DFT results

Al3As4GaMg4O4 (space group P1)
functional: DD-r²SCANH+SOC
calculated band-gap energy: 2.5 eV

kesterite Ag2S4SiZn
functional: DFT-PBEsol
directionally averaged hole effective mass (harmonic mean): 0.916 m₀
polycrystalline shear modulus in the Voigt-Reuss-Hill approximation: 21.09 GPa
aggregate Young's modulus Y (VRH): 57.76 GPa
elastic stiffness constant C11: 96.23 GPa
elastic stiffness constant C12: 66.34 GPa
elastic stiffness constant C13: 63.62 GPa

LiTe2Y (space group P3m1)
functional: hybrid DFT (HSE06)
volume: 31 Å³/atom

Au2MoTi5 (space group P-4m2)
functional: r²SCAN+D3(BJ)-ATM
volume: 16 Å³/atom

F4MoN2 (space group P-1), at a pressure of 1 GPa
functional: hybrid DFT (HSE06)
calculated band-gap energy: 2.1 eV

La6As2SbBi3 (space group C2/m), at 3 GPa
functional: DFT-PBEsol
lowest optical-branch frequency at the BZ center (negative for an imaginary mode): 44.24 cm⁻¹

CTiV (space group P21/m)
functional: DFT-PBEsol
remark: without LO-TO splitting
highest optical phonon frequency at Γ: 704 cm⁻¹

Al2Co2Ti (space group I4/mmm)
functional: rev-vdW-DF2
magnetic moment: 0.5 μ_B/atom

Pd2Ta (space group I4/mmm)
functional: DFT-PBEsol
ρ × λ parallel to the c axis: 13.93 10⁻¹⁶ Ω m²

Al4Cu2Rh (space group R-3m)
functional: DFT-PBEsol
elastic stiffness constant C33: 248.0 GPa
elastic stiffness constant C44: 40.87 GPa
ν_VRH: 0.340
vL (polycrystal): 5.812 km s⁻¹
polycrystalline transverse sound velocity: 2.864 km s⁻¹
Debye temperature ΘD from the average sound velocity: 395.4 K

C4NbSiZr2 (space group P3m1)
functional: DFT-PBEsol
elastic stiffness constant C33: 300.1 GPa
elastic stiffness constant C44: 27.81 GPa
ν_VRH: 0.366
vL (polycrystal): 6.701 km s⁻¹
polycrystalline transverse sound velocity: 3.077 km s⁻¹
Debye temperature ΘD from the average sound velocity: 427.9 K

Al2As3In2Sb (space group Cm)
functional: DFT-PBEsol
volume: 27 Å³/atom

HfI6Ru (space group P-31m)
functional: SCAN
remark: doubtful: it includes the strain energy of another functional's geometry
formation energy from the elements: -0.9 eV atom⁻¹

Au2Ga2Zn (space group P-3m1)
functional: DFT-PBEsol
volume: 18 Å³/atom

ZrTi2N3 (space group P4/nmm)
functional: DFT-PBEsol
DOS within ~0.4 eV of EF: 0.393 states/eV per atom
polycrystalline shear modulus in the Voigt-Reuss-Hill approximation: 181.1 GPa
aggregate Young's modulus Y (VRH): 445.8 GPa
elastic stiffness constant C11: 518.5 GPa
elastic stiffness constant C12: 202.3 GPa
elastic stiffness constant C13: 116.8 GPa

HgS2SeZn2 (space group Imm2)
functional: DFT (r2SCAN)
calculated density: 5.817 g cm⁻³
average distance from each atom to its closest neighbor: 2.402 angstrom
unit cell dimension a: 3.953 angstrom
lattice constant b: 3.987 angstrom
c: 17.18 angstrom
mean bond length between the Hg site and its 4 nearest neighbours: 2.599 angstrom

AgSe3SrY (space group Cmcm), same cell size and shape as SrLaAgSe3
functional: hybrid DFT (HSE06)
calculated direct band gap: 2.514 eV

O5Ta2 (space group Pmmn), under uniaxial strain of +3% in the [010] direction
functional: DFT (r2SCAN)
remark: doubtful: two programs disagree under PBEsol
average distance from each atom to its closest neighbor: 1.939 angstrom
smallest first-neighbour distance of oxygen: 1.919 angstrom

Fe4Pt4AlGa (space group P2/m)
functional: DFT-PBEsol
volume: 13 Å³/atom

RbF2 (space group I4/mmm), on the lattice of CsF2
functional: DFT (LDA)
DOS within ~0.2 eV of EF: 1.280 states/eV per atom
avg. Fermi velocity vF: 1.472 10⁵ m/s

AsIn4NPSb (space group Cm), uniaxially strained by +1.5% along [010], zero transverse strain
functional: DFT-PBEsol
lowest optical-branch frequency at the BZ center (negative for an imaginary mode): 38.14 cm⁻¹

Nb3Ta4 (space group P6/mmm), (0001) biaxial strain, ε∥ = -3.6%, ε⊥ = 0
functional: MACE-MPA-0 (machine-learned potential)
ΔE vs. the undeformed cell: 85.33 meV atom⁻¹
⟨σ∥⟩ (tension positive): -22.03 GPa

As2Ga3InP2 (space group R3m), shear strain of +1.12% between the [0001] and [1-100] directions
functional: DFT-PBEsol
calculated band-gap energy: 0.2 eV

C2Nb4SiZn (space group P-6m2)
functional: DFT-PBEsol
formation energy from the elements: -0.5 eV atom⁻¹